First-principles data

At the dielectric-dependent PBE0 level, amorphous Ta0.6Ga0.4O2.1 on 4H-SiC (remark: a learned potential made the glass) shows a calculated insulator gap of 6.058 eV.
At the r²SCAN with hybrid band edges level, 4H-SiC with an amorphous Al0.7Hf0.3ON0.43 overlayer (remark: a learned potential made the glass; this method failed a lab check: barrier for electrons) shows an electron barrier of 0.367 eV.
According to r²SCAN with HSE06 band edges, a largely disordered TlW/amorphous ZrO2 stack, interfacial oxygen 2 nm⁻² (remark: a learned potential made the glass; doubtful) has a hole barrier of 3.638 eV.
At the r2SCAN meta-GGA level, crystalline CuTa on amorphous HfO2 with 4.5 O/nm² between them (remark: a learned potential made the glass) shows a work function of the parted electrode of 5.066 eV and a unrelaxed work of separation of 3.652 J/m².
At the r²SCAN+rVV10 level, ScAs(100) (Fm-3m) on MoSe2(0001) (P63/mmc) (remark: this method failed a lab check: work of separation) shows a work of separation of 0.37 J/m².
At the r²SCAN+rVV10 with HSE06 band edges level, CuTe(001) (Pmmn)/SiS2(010) (Ibam) (remark: this method failed a lab check: a barrier's change between two metals on one substrate) shows an electron barrier of 1.56 eV and a hole barrier of 2.31 eV.
According to a dielectric-dependent hybrid + SOC, KTaO3/La0.5Bi0.5GaO3 on SrTiO3(001) has a hole barrier from the first layer into the second of -0.781 eV, a calculated first layer's gap of 3.854 eV and a calculated second layer's gap of 4.110 eV.
According to HSE06 + SOC, GaN/In0.25Ga0.75N on Mg0.1875Zn0.8125O(0001) (remark: this method failed a lab check: barrier for holes) has a hole barrier from the first layer into the second of -0.174 eV.
At the r²SCAN+rVV10 level, Au(111) on ZrO2(001) (baddeleyite structure) (remark: this method failed a lab check: a work of adhesion's change between two substrates) shows a work of separation of 0.82 J/m², a work of adhesion (at most twice the metal's surface energy) of 0.82 J/m² and a contact angle of 109 degrees.
At the r²SCAN+rVV10 level, Fm-3m TiC(100) on I41/amd Zr9S2(001) shows a work of separation of 3.20 J/m², a shortest distance across of 2.17 Å and a contact potential of 1.01 eV.
At the r²SCAN with hybrid band edges level, GaN with an amorphous Zr0.7Al0.3O1.59N0.18 overlayer (remark: a learned potential made the glass; this method failed a lab check: barrier for electrons) shows an electron barrier of 1.402 eV.
According to r²SCAN+rVV10 with HSE06 band edges, Ti5Te4(110) (I4/m)/MgF2(100) (P42/mnm) (remark: this method failed a lab check: a barrier's change between two metals on one substrate) has an electron barrier of 1.79 eV and a hole barrier of 7.84 eV.
According to r²SCAN+rVV10, InGaO3(0001) (P63/mmc) on ZrSiO4(100) (I41/amd) has a work of separation of 1.36 J/m², a shortest distance across of 1.87 Å and an interface dipole of -1.40 eV.
According to r²SCAN+rVV10 with HSE06 band edges, AlInN2(100) (Pmc21) [wurtzite (11-20)] on a La2Si2O7(001) (P21/c) substrate has a valence offset (film less substrate) of 1.78 eV and a conduction offset (film less substrate) of -2.66 eV.
At the r²SCAN+rVV10 level, Zr(0001) (P63/mmc) on SrBi2Ta2O9(110) (Cmc21) (remark: this method failed a lab check: work of separation) shows a work of separation of 3.97 J/m².
At the r²SCAN+rVV10 level, AuSn(0001) (P63/mmc) on RuP2(010) (Pnnm) (remark: this method failed a lab check: work of separation) shows a work of separation of 1.16 J/m².
At the r2SCAN meta-GGA level, RhPb2 on CdSe(10-10) shows an interface energy of 0.29 J/m².
According to r²SCAN+rVV10 with HSE06 band edges, MgS(100) (Fm-3m) on a SrBr2(001) (P4/n) substrate has a valence offset (film less substrate) of 1.23 eV and a conduction offset (film less substrate) of -0.44 eV.
According to r²SCAN+rVV10, CaHI(001) (P4/nmm) on KCl(100) (Fm-3m) has a work of separation of 0.16 J/m², a shortest distance across of 3.65 Å and an interface dipole of 0.21 eV.
According to r²SCAN with HSE06 band edges, an IrSn2/InP(100) Schottky junction (remark: this method failed its lab check) has an electron barrier of 0.42 eV and a hole barrier of 0.92 eV.
At the r²SCAN+rVV10 level, NiAl(110) on LiTaO3(10−10) (lithium niobate structure) (remark: this method failed its lab check) shows a work of separation of 1.11 J/m², a work of adhesion (at most twice the metal's surface energy) of 1.11 J/m² and a contact angle of 116 degrees.
According to r²SCAN with HSE06 band edges, a Eu/GaN(10-10) Schottky junction (remark: this method failed its lab check) has an electron barrier of 1.04 eV and a hole barrier of 2.11 eV.
At the r²SCAN+rVV10 with HSE06 band edges level, Th(111) (Fm-3m)/Gd2O3(110) (Ia-3) (remark: this method failed a lab check: a barrier's change between two metals on one substrate; 4f levels left out) shows an electron barrier of 0.86 eV and a hole barrier of 4.54 eV.
At the r²SCAN+rVV10 level, MoB(001) (I41/amd) on ZrIr3(100) (Pm-3m) shows a work of separation of 5.54 J/m², a shortest distance across of 2.01 Å and a contact potential of -0.47 eV.